CuAgB2Se4 [I-4], +0.5% biaxial strain in the (001) plane
functional: WC
calculated energy gap: 1.60 eV

SC16 gallium(III) arsenide, +1% uniaxial strain along [110]
functional: DFT-PBEsol
calculated energy gap: 0.00 eV
experimental value: unstrained GaAs (phase not stated): band gap = 1.4 eV (n+ layer, rounded value)

orthorhombic-I ZrO2 [Pbca], +1.5% shear strain between [010] and [001]
functional: DFT-HSE06
calculated energy gap: 5.39 eV
experimental value: ZrO2 (phase not stated): band gap = 5.8 eV (gate oxide)

SrCa3Po4 [Pm-3m]
functional: HSEsol
calculated energy gap: 2.10 eV

Mo4AlRuN2 [P-6m2], -0.5% uniaxial strain along [11-20]
functional: DFT-r2SCAN
calculated energy gap: 0.00 eV

Sn3P4 [P-43m], -0.8% biaxial strain in the (111) plane
functional: DFT-HSE06
calculated energy gap: 1.46 eV

NbMo2CrN2 [P4mm], +3% biaxial strain in the (001) plane
functional: DFT-HSE06
remark: doubtful
calculated energy gap: 0.00 eV

Sc3InO6 [R3]
functional: SCAN
calculated energy gap: 4.53 eV

La2Pd3CuGa4 [P-4m2], -2.4% uniaxial strain along [100]
functional: PBEsol+DMFT
calculated energy gap: 0.00 eV

RaSb2O6 [P-31m], +3% biaxial strain in the (0001) plane
functional: DFT-HSE06
calculated energy gap: 3.96 eV

C7H5As [Pc]
functional: GW (G0W0@HSE06)
calculated energy gap: 4.74 eV

Fe2Rh4InGa [P4/mmm]
functional: DFT (LDA)
calculated energy gap: 0.00 eV